formula	space group	system	theory	remark	ballistic conductance per unit width for a Fermi level shift of -0.2 eV [G₀/nm]	ballistic conductance per unit width for a Fermi level shift of -0.1 eV [G₀/nm]	ballistic conductance per unit width for a Fermi level shift of +0.1 eV [G₀/nm]	ballistic conductance per unit width for a Fermi level shift of +0.2 eV [G₀/nm]
tetragonal tungsten disilicide (WSi$_{2}$)	I4/mmm	substrate-free layer, 1.14 nm thick, parallel to the (110) plane, thickness 5 ML, temperature 300 K, current direction [1-10]	r2SCAN	not checked against measurements	7.58	6.54	6.40	7.03